Computed values

Q: What does PBEsol on r2SCAN+rVV10 geometries give for a free-standing (101) film of 6 cation layers cut from tetragonal (P42/nmc) ZrO2 (indexed on a 3.6 × 3.6 × 5.2 Å cell, bare, doped with 1 Be for Zr and 1 O vacancy per 45 Å² cell, dopants in the outermost cation layer) (remark: not checked against measurements)?
A: The energy of solution per Be ion, wurtzite BeO taken up, monoclinic ZrO2 given off is 1.015 eV per Be and the ΔE_vac(doped) − ΔE_vac(undoped) with ΔE_vac taken as dopant-side face minus far face is -0.12 eV.

Task: estimate the binary-encounter-Bethe (BEB) theory on G0W0 levels//ωB97X-D3(BJ) result for gaseous MgHEt (name: ethylhydridomagnesium) (remark: not checked against measurements).
Answer: total EI cross section (10 eV) 0.254 Å², total EI cross section (12 eV) 0.920 Å², total EI cross section (15 eV) 2.48 Å², total EI cross section (20 eV) 5.02 Å², total EI cross section (30 eV) 8.11 Å² and total EI cross section (50 eV) 10.0 Å²

Task: estimate the HISS result for a substitutional H on an O site in amorphous tin zinc oxide (Sn/Zn = 2/1) (mean over sites) (remark: a learned potential made the glass; not checked against measurements; leaves out levels buried in the valence band, so may be too shallow; some of its traps are shallow in r2SCAN, and may ionise in a larger cell).
Answer: occupied defect Kohn–Sham eigenvalue relative to the CBM, charge -1 -1.34 eV

Q: What does PBEsol on HSE06 geometries give for the indium–tantalum complex (In(Hf)–Ta(Hf)) in baddeleyite-type HfO2 (charge -1, spin 1/2, about C1 symmetry, nucleus: O with 1 Hf at 2.01 Å, 1 Ta at 2.01 Å and 1 In at 2.24 Å, 2.01 Å from the atom with the most spin)?
A: The ¹⁷O A_iso is 4.29 MHz, the ¹⁷O dipolar hyperfine coupling T (A∥ = a_iso + 2T) is -2.16 MHz and the local spin population from Voronoi analysis is 0.031 electrons.

Task: estimate the r²SCAN result for an O atom (of a hydroxyl; neighbours Zn at 2.05 Å (which has 4 O), Ga at 2.08 Å (5 O), Zn at 2.15 Å (4 O); H at 0.978 Å; 0.98 Å from the defect) at interstitial H (charge +1; as a hydroxyl; nearest metals Zn at 2.4 Å, Ga at 2.4 Å, Zn at 2.4 Å, Ga at 2.6 Å and Zn at 3.0 Å) in Ga-Zn-O in the amorphous phase (Ga:Zn at. ratio 1:1) (remark: not checked against measurements; a learned potential made the glass; without the cell's charged background, about 0.2 eV higher per unit of positive charge; with the core hole its sign may differ).
Answer: ΔEB(O 1s, initial state) with respect to the pristine-film O average 1.03 eV and initial-state contribution to the O 1s binding energy shift, referenced to the same atom with no defect present 1.34 eV

Task: estimate the rev-vdW-DF2 on r2SCAN+rVV10 geometries result for the reaction Si-C + CH3OH → Si-OCH3 + H-C of one molecule with one Si-C bond in hydrogenated amorphous SiC with 42 atomic percent hydrogen (simulated as Si40C44H60) (at one 1.88 Å bond picked for a low transition state, with the attacked Si bonded to 4 C, and the leaving C to 4 Si at angles of 85°, 119° and 137° to the bond) (remark: not checked against measurements; the glass is a bond-switching model).
Answer: reactant complex energy with respect to the isolated molecule and the empty glass -0.15 eV

Q: What does PBEsol on HSE06 geometries give for a potassium-on-gallium substitution in monoclinic Ga2O3 (charge -1, spin 1/2, on the Ga site with 6 O at a mean 2.00 Å, about C1 symmetry, nucleus: K with 7 O at 2.29 to 2.99 Å, part of the defect, 2.35 Å from the atom with the most spin) (remark: this charge is never the stable one)?
A: The eQV_zz/h for the potassium-39 nucleus is 6.37 MHz and the local spin population from Voronoi analysis is 0.027 electrons.

Task: estimate the transition-state theory on rev-vdW-DF2//r2SCAN+rVV10 result for the reaction Ga (second layer) + Si (top layer) → Ga (top layer) + Si (second layer) (direct exchange between the top two layers; the two bonded atoms swap places directly, with no adatom or vacancy to help) on 2×1-reconstructed clean Si(001) surface at −3.0% biaxial in-plane strain (2.22 nm² cell) (remark: not checked against measurements; the reference surface relaxed to a lower form).
Answer: log10 of the rate constant in s⁻¹ at 400 °C 8.0, log10 of the rate constant in s⁻¹ at 600 °C 9.3, log10 of the rate constant in s⁻¹ at 800 °C 10.0 and log10 of the rate constant in s⁻¹ at 1000 °C 10.6